{"formula": "SrBe2N2", "sg": "I4/mcm, no. 140", "case": "(100)-oriented surface, 11.2 Å film", "xc": "HSE12", "E_vac − E_CBM [eV]": 2.38}
{"formula": "Fe2P2O7", "sg": "P21/c, no. 14", "case": "(010)-oriented surface, 4.9 Å film", "xc": "DFT-PBEsol", "E_vac − E_CBM [eV]": 4.63}
{"formula": "In2MnZr2Se6", "sg": "C2/m, no. 12", "case": "(110)-oriented surface, 10.9 Å film", "xc": "hybrid DFT (HSE06)", "E_vac − E_CBM [eV]": 4.14}
{"formula": "TlCdSb", "case": "(010) film, about 10 Å thick", "xc": "DFT-PBEsol", "E_vac − E_CBM [eV]": 3.86}
{"formula": "scheelite-type EuMoO4", "case": "(001)-oriented surface, 11.5 Å film", "xc": "DFT (r2SCAN)", "E_vac − E_CBM [eV]": 3.72}
{"formula": "CaLa2HfO6", "sg": "P21/c, no. 14", "case": "(010)-oriented surface, 11.9 Å film", "xc": "DFT-PBEsol", "E_vac − E_CBM [eV]": 2.02}
{"formula": "Ga2Te5", "sg": "Cmc21, no. 36", "case": "ultrathin sheet, 2 layers", "xc": "r2SCAN+D3(BJ)", "remark": "doubtful", "E_vac − E_CBM [eV]": 4.12}
{"formula": "AsSe2", "case": "V_Se^{0} (next to 1 As) in a sheet, 30-atom cell", "xc": "hybrid DFT (HSE06)", "remark": "doubtful", "E_vac − E_CBM [eV]": 3.76}
{"formula": "BaCaSn", "sg": "Pnma, no. 62", "case": "(010)-oriented surface, 7.9 Å film", "xc": "hybrid DFT (HSE06)", "E_vac − E_CBM [eV]": 2.92}
{"formula": "Hg2SeTe", "sg": "Pmn21, no. 31", "case": "(100)-oriented surface, 13.4 Å film", "xc": "TASK", "E_vac − E_CBM [eV]": 4.37}
{"formula": "Ca2LaBiO6", "sg": "R-3, no. 148", "case": "(11-20)-oriented surface, 12.0 Å film", "xc": "HISS+SOC", "E_vac − E_CBM [eV]": 3.09}
{"formula": "FrRb2Br3", "sg": "P-3m1", "case": "(10-10) surface, 8.6 Å film", "xc": "hybrid DFT (HSE06)", "E_vac − E_CBM [eV]": 1.70}
{"formula": "Rb4HfTe4", "sg": "I-42m, no. 121", "case": "(110)-oriented surface, 10.5 Å film", "xc": "hybrid DFT (HSE06)", "E_vac − E_CBM [eV]": 1.74}
{"formula": "GaAlSb2", "sg": "Pmn21, no. 31", "case": "(100)-oriented surface, 4.3 Å film", "xc": "DFT (r2SCAN)", "E_vac − E_CBM [eV]": 3.78}
{"formula": "BeZnTe2", "sg": "Pna21, no. 33", "case": "(010)-oriented surface, 8.2 Å film", "xc": "hybrid DFT (HSE06)", "E_vac − E_CBM [eV]": 2.87}
{"formula": "Cd3SSe2", "sg": "Cc, no. 9", "case": "(010)-oriented surface, 19.1 Å film", "xc": "OFR2", "E_vac − E_CBM [eV]": 4.52}
{"formula": "CsCrTe2", "sg": "R-3m, no. 166", "case": "(11-20)-oriented surface, 8.3 Å film", "xc": "r2SCAN+rVV10", "E_vac − E_CBM [eV]": 3.33}
{"formula": "LaNbO4", "sg": "P2/c, no. 13", "case": "(010)-oriented surface, 11.3 Å film", "xc": "hybrid DFT (HSE06)", "E_vac − E_CBM [eV]": 2.62}
{"formula": "BaSiF6", "sg": "Fm-3m, no. 225", "case": "(001)-oriented surface, 12.8 Å film", "xc": "optB88-vdW", "E_vac − E_CBM [eV]": 2.08}
{"formula": "Sr4SbTe2Cl", "sg": "I4/mmm", "case": "(100) surface, 6.5 Å film", "xc": "PBEsol+D3(BJ)", "E_vac − E_CBM [eV]": 1.94}
{"formula": "Al2B2P3As", "sg": "P3m1, no. 156", "case": "(11-20)-oriented surface, 8.8 Å film", "xc": "hybrid DFT (HSE06)", "E_vac − E_CBM [eV]": 3.96}
{"formula": "Li2ZrF6", "sg": "P-31m, no. 162", "case": "(11-20)-oriented surface, 5.0 Å film", "xc": "vdW-DF2", "E_vac − E_CBM [eV]": 3.13}
{"formula": "Na2TlPS4", "sg": "I-42m, no. 121", "case": "(100)-oriented surface, 10.6 Å film", "xc": "r2SCAN+rVV10", "E_vac − E_CBM [eV]": 3.04}
{"formula": "AgBS2", "case": "(100) thin film, about 13 Å thick (on the ordered crystal's own axes), with Se for the outermost S", "xc": "HISS", "E_vac − E_CBM [eV]": 3.97}
{"formula": "InGeBr3", "sg": "R-3, no. 148", "case": "(10-11)-oriented surface, 12.2 Å film", "xc": "HSEsol", "E_vac − E_CBM [eV]": 3.29}
{"formula": "Si4CGe3", "sg": "P3m1, no. 156", "case": "(11-20)-oriented surface, 7.4 Å film", "xc": "DFT-PBEsol", "E_vac − E_CBM [eV]": 4.44}
{"formula": "Hf2S3Se", "sg": "Pm, no. 6", "case": "ultrathin sheet, 2 layers", "xc": "r2SCAN+D3(BJ)", "E_vac − E_CBM [eV]": 5.13}
{"formula": "Rb2PoCl6", "sg": "I4/m", "case": "(101) surface, 6.0 Å film", "xc": "DFT (LDA)", "E_vac − E_CBM [eV]": 3.59}
{"formula": "Cd3Zn2Se2Te3", "sg": "R3m, no. 160", "case": "(11-20)-oriented surface, 8.7 Å film", "xc": "DFT (r2SCAN)", "E_vac − E_CBM [eV]": 3.82}
{"formula": "SiN2", "sg": "Pa-3", "case": "(110) surface, 9.4 Å film", "xc": "hybrid DFT (HSE06)", "E_vac − E_CBM [eV]": 4.41}
{"formula": "In6N3PAs2", "sg": "P31m, no. 157", "case": "(10-10)-oriented surface, 5.8 Å film", "xc": "DFT-PBEsol", "E_vac − E_CBM [eV]": 4.64}
{"formula": "SnZnS2", "sg": "Cm, no. 8", "case": "ultrathin sheet, 2 layers", "xc": "rev-vdW-DF2", "remark": "doubtful", "E_vac − E_CBM [eV]": 4.38}